Calculated properties

| Crystal | Symmetry | Method | Enthalpy of formation [eV per atom] |
|---|---|---|---|
| KCu4In4 | I4/m | r2SCAN meta-GGA | 0.0 |
| CaMg2Au4 | I4/mmm | r2SCAN meta-GGA | -0.7 |
| TlCdAsTe3 | Pc | r2SCAN meta-GGA | -0.2 |
| ordered Zr0.25Ti0.75H | Cmmm | r2SCAN meta-GGA | -0.4 |
| CaZn4O5 | I-4 | r2SCAN meta-GGA | -1.9 |
| Cu2Al3Si3P8 | P-4 | r2SCAN meta-GGA | -0.4 |
| Li5InO4 | P2/m | r2SCAN+rVV10 | -2.0 |
| YRuP | P6_3/mmc | r2SCAN meta-GGA | -1.1 |